DFT results

* non-crystalline SiO2 with 4.1 surface OH groups per square nanometer, tris(acetylacetonato)iridium adsorbed on a full inhibitor layer of (dimethylamino)trimethylsilane (bound by SiMe3(NMe2) + H* → SiC3H9* + C2H7N; 2.8 per nm²), less one molecule per cell,, 1.45 nm² supercell: transition-state theory on optB88-vdW//r²SCAN+rVV10 (remark: not checked against measurements; one patch of a glass that a learned potential made; the slab has a lower form; with estimated vibrations) Arrhenius E_a for molecular desorption at 250 °C 1.03 eV, 150 °C rate constant for desorption as the intact molecule, as log10(k/s⁻¹) 6.6, 250 °C rate constant for desorption as the intact molecule, as log10(k/s⁻¹) 9.0, 350 °C rate constant for desorption as the intact molecule, as log10(k/s⁻¹) 10.6